## monoclinic As2Au4Ba (C2/m)
r2SCAN results
shortest interatomic distance d_min: 2.454 angstrom

## monoclinic C4Mo2TiZr (C2/m)
r2SCAN results
shortest interatomic distance d_min: 2.107 angstrom

## monoclinic CdPSb (C2)
HSE06 results
shortest interatomic distance d_min: 2.205 angstrom

## Fe2Pt2PdNi (Cm)
PBEsol results
shortest interatomic distance d_min: 2.601 angstrom

## monoclinic Nb6Ti2Zr (C2/m)
r2SCAN results
shortest interatomic distance d_min: 2.763 angstrom

## monoclinic Cu2HfSSe2 (C2/m)
HSE06 results
shortest interatomic distance d_min: 2.363 angstrom

## monoclinic CoCu3Sn6 (P2_1/c)
r2SCAN results
shortest interatomic distance d_min: 2.540 angstrom

## monoclinic Ge2NiZr2 (C2/m)
r2SCAN results
shortest interatomic distance d_min: 2.312 angstrom